Compound & System & Theory & Remark & QCC C_Q for Zn-67 [MHz] \\
\hline
amorphous multicomponent oxide with In, Ga and Zn cations in a mole ratio of 1:1:4 & Zn atom (bonded to 4 O at 1.93 to 2.07 Å), pristine, quenched model 4 & HSE06 on r²SCAN geometries & such values missed their lab check; a learned potential made the glass & 23.0 \\
amorphous InGaZnO4 of low density (5.53 g/cm³) & Zn atom (bonded to 4 O; 2.77 Å from the defect) at an O vacancy (charge +2; the missing O was bonded to 2 In and 1 Zn; nearest metals Zn at 2.8 Å, In at 2.9 Å, Zn at 3.2 Å, In at 3.3 Å and Ga at 3.6 Å) & HSE06 on r²SCAN geometries & such values missed their lab check; a learned potential made the glass & 30.0 \\